First-principles data

According to DFT (r2SCAN), C_i at the C core of the Frank partial (vacancy type) in hexagonal SiC (P6$_3$mc) (4H polytype, Burgers vector 1/4[0001], line along ⟨11-20⟩, fault plane (0001), lowest core structure found, one defect per 12.3 Å of line) (remark: not checked against measurements) has an ε(+1/0) − E$_{VBM}$,bulk at the core of 0.91 eV, a charge transition level ε(+2/+1) in the bulk, relative to the VBM of 0.63 eV, a charge transition level ε(+1/0) in the bulk, relative to the VBM of 1.13 eV, a charge transition level ε(0/-1) in the bulk, relative to the VBM of 2.22 eV and a charge transition level ε(-1/-2) in the bulk, relative to the VBM of 2.32 eV. At the r²SCAN+rVV10 level, a lone Zn adatom on stepped Ir(111) at the B step (triangular microfacet) (remark: this method missed its lab check on barriers) shows a step-down diffusion barrier via the hopping mechanism, relative to the upper-edge site of 0.233 eV. At the r²SCAN-D4//ωB97X-D3(BJ) level, the reactant complex of the gas-phase ligand exchange Hf(N(CH3)2)4 + SiCl4 → Hf(N(CH3)2)3Cl + SiCl3N(CH3)2 (singlet) (remark: not checked against measurements) shows a relative enthalpy ΔH at 298 K (isolated reactants taken as zero) of -44.5 kJ/mol. According to DFT (r2SCAN), Nb_Ir substitutional defect in amorphous Ir$_{45}$Ta$_{55}$ (mean over sites) (remark: this method missed its lab check; a learned potential made the glass; some hops end in hardly any well; some hops differ from the host atom's; only 1 site gave a value; sites were chosen for an easy hop of the host's atom) has a vacancy-hop activation energy relative to Ir self-diffusion (migration barrier difference minus binding energy) of -0.56 eV. According to ωB97X-D3(BJ), the gas-phase ligand exchange Ta(CH3)Cl4 + Al(CH3)3 → Ta(CH3)2Cl3 + Al(CH3)2Cl has an entropy change of the reaction at 298 K and 1 bar of 3.7 J/(mol K) and a ΔZPE_rxn of 2.3 kJ/mol. According to DFT-PBEsol, an adsorbed niobium cluster of 5 atoms on clean MgO(100) (lowest form found, unreacted with the surface) (remark: the same calculation in r2SCAN+rVV10 missed its lab check; the program warned about an electronic state) has an average binding energy per atom of the supported cluster, free-atom reference (positive = bound) of 5.11 eV. At the ωB97M-V/SMD//B3LYP-D4 level, the aqueous cleavage of the Si-O bond of Si(OH)3-OGe(OH)3 (a cluster model of SiGe's oxide) by OH⁻ with N(CH3)4⁺ (3 further explicit waters, etchant at 1 mol/L, its parts already together, associative path) (remark: this method missed its lab check) shows a Gibbs free energy of activation ΔG‡ at 25 °C for the greatest climb from the reactants or any previously reached minimum of 43.9 kJ/mol and a log10 of the per-bond transition state theory rate in s⁻¹ at 25 °C with 1 M preformed etchant complex of 5.1. According to transition-state theory on RPBE//r²SCAN+rVV10, the reaction O-VO(OiPr)2* + H2O → O-V(OH)2(OiPr)2* (addition across a double bond; following O-H* + VO(OiPr)3 → O-VO(OiPr)2* + iPrOH; the grafted V is bonded to one O of the surface) on low-cristobalite SiO$_2$(101) with 4.9 single silanol groups per square nanometre (1.63 nm² cell) (remark: not checked against measurements; a higher saddle may lie on the way) has a base-10 logarithm of the rate constant (s⁻¹) at 300 °C, with the adsorbed state as the initial state of 0.6 and a base-10 logarithm of the rate constant (s⁻¹) at 400 °C, with the adsorbed state as the initial state of 2.2.